Computed values

[PBE0-D3(BJ) on r2SCAN+rVV10 geometries] ZrO2 in non-crystalline form, one H2 molecule, deepest energy well in a single cell, centered 2.21 Å from the closest atom of the undisturbed matrix, with a closest contact of 2.28 Å between H and O (remark: not checked against measurements; a learned potential made the glass; bonds of the glass change; for the intact gas, which may also react with the glass): solution energy (relative to the free gas, negative if bound) = 0.21 eV
[scalar-relativistic PBE0] isolated neutral He–Ba atom pair, lowest state found, impact parameter b = 0, vs. E_cm (remark: not checked against measurements): minimum approach distance at an energy of 1000 eV = 0.2951 Å, minimum approach distance at an energy of 3000 eV = 0.1714 Å
[HSE06 (relaxed in HSE06)] Cl on O's site in amorphous In-Ga oxide (In:Ga = 1:2), at an O site originally bonded to Ga at 1.94 Å, Ga at 1.97 Å, In at 2.19 Å, Fermi level at the conduction band minimum, against ½Cl2 and ½O2 (remark: a learned potential made the glass; not checked against measurements; one site in one model; includes a lasting rearrangement of the glass): formation energy at charge -1 = 2.79 eV
[ωB97M-V without VV10//ωB97X-D3(BJ)] gaseous Ni(EtCp), name: (ethylcyclopentadienyl)nickel: electric dipole moment = 2.23 D
[r2SCAN meta-GGA] InGaZnO4 (R3m) with Si on 6.25% of the Ga sites (7.7×10²⁰ cm⁻³), crystal with Ga and Zn in separate layers, periodic array of neutral dopants, at the undoped r2SCAN lattice, no spin-orbit coupling (remark: the same calculation in HSE06 missed its lab check): calculated host band gap change from the same number of free electrons alone (jellium countercharge, no dopant atoms) = -0.001 eV, shift of the absorption edge to higher energy in the dopant-free host with the same number of extra electrons in jellium = 1.007 eV, optical effective mass of the undoped host with the same number of electrons added in a jellium background = 0.390 m_e, unscreened plasma frequency of the undoped host with the same number of electrons in a jellium background = 1.65 eV
[LAK on r2SCAN geometries] amorphous In-Ga-Zn oxide (In:Ga:Zn = 3:1:2), O atom (bonded to 1 In and 2 Zn at 1.90 to 1.99 Å), defect-free, quenched sample 7 (remark: such values missed their lab check; a learned potential made the glass): C_Q(¹⁷O) = 3.40 MHz
[LAK on r2SCAN geometries] a-In–Ga–Zn–O with cation ratio In:Ga:Zn = 2:3:1, O atom (bonded to 1 In and 2 Ga; to 2 In and 2 Ga without the defect; 2.37 Å from the defect) at an O vacancy holding one H (charge +1; as H on metal; the missing O was bonded to 2 In and 1 Ga; nearest metals Ga at 1.7 Å, In at 2.1 Å, In at 3.3 Å, In at 3.5 Å and Ga at 3.6 Å) (remark: such values missed their lab check; a learned potential made the glass): C_Q(¹⁷O) = -2.33 MHz
[PBEsol (partly with r2SCAN force constants) + T-matrix and Boltzmann transport] GaN, Ag_Ga defect, defects of charge -2 at 1×10²⁰ cm⁻³, no scattering by free electrons or holes, mean over crystal directions (remark: the same calculation in r2SCAN missed its lab check on dopants that give free carriers; the defect's scattering is probably a little low): drop in κ_lat at T = 300 K = 61 %, increase in inverse thermal conductivity at 300 K = 6.9 m K/kW
[r2SCAN+rVV10//rev-vdW-DF2] TaBr3 adspecies on the Al termination of Al3Ta(110) (remark: the same calculation in rev-vdW-DF2 missed its lab check): adsorption energy, with more negative values meaning stronger binding = -4.07 eV, reaction energy of formation from solid tantalum, gaseous HBr and gaseous H2 = -4.25 eV
[r2SCAN+rVV10] gold cluster (n = 2) on a monolayer WSe2 support, most favorable stacked or standing-up configuration: r_min(Au-Au) within the cluster = 2.48 Å, shortest bond length to surface Se = 2.40 Å, net atomic charge summed over the cluster, Bader method = -0.20 e, cluster-projected net spin moment, Hirshfeld scheme = 0.0 μB, E_adh, frozen free-cluster reference (positive = bound) = 1.41 eV
[rev-vdW-DF2 on r2SCAN+rVV10 geometries] amorphous HfO2, one H2 molecule, at one cell's lowest site, centred 2.41 Å from the nearest atom of the undisturbed glass, closest contact H to O 2.20 Å (remark: not checked against measurements; a learned potential made the glass; for the intact gas, which may also react with the glass): solution energy (relative to the free gas, negative if bound) = 0.03 eV
[r2SCAN+rVV10] cation-codoped polar orthorhombic ZrO2 containing Y (6.25% of cation sites) and Nb (6.25% of cation sites), zero pressure, one Zr28Y2Nb2O64 SQS: V per cation = 34.04 Å³, ⟨δ_polar⟩ of the anions from fluorite sites = 0.285 Å
[rev-vdW-DF2] TiF4 on Ti-covered, Si-terminated TiSi2(111) (C54 phase, Ti coverage 17.6 nm⁻²), 1.36 nm² of surface per periodic cell (remark: the program warned about an electronic state): minimum Ti-Ti bond length between adsorbate and surface = 2.76 Å, d_min(F–Ti), adsorbate F to surface Ti = 1.96 Å, largest Ti-F bond length inside the adsorbate = 2.11 Å
[rev-vdW-DF2] the reaction Mo(NH2)F* + H* → Mo(NH2)* + HF* on Mo/N-terminated β-Mo2N(001) (remark: this method missed its lab check; the saddle is only one stage's, and another may be higher; DFT didn't follow the whole path): activation energy relative to the separately adsorbed reactants = 2.28 eV
[r2SCAN meta-GGA] ZrO2 in the tetragonal P42/nmc structure with Ta replacing 3.12% of the cations and N replacing 1.56% of the anions, zero pressure, one Zr31TaO63N SQS (remark: the same calculation in r2SCAN+rVV10 missed its lab check): relative energy with respect to the ferroelectric Pca2_1 phase = 31.2 meV per formula unit
[a collision-limit estimate on ωB97M-V//PBE0-D3(BJ)] gas-phase reaction Cr(mmp)3 → Cr(mmp)2 + mmp, mmp: 1-methoxy-2-methyl-2-propoxo (remark: not checked against measurements): log10 k_∞ (s⁻¹), upper bound, 200 °C = -13.2, log10 k_∞ (s⁻¹), upper bound, 300 °C = -7.1, log10 k_∞ (s⁻¹), upper bound, 400 °C = -2.7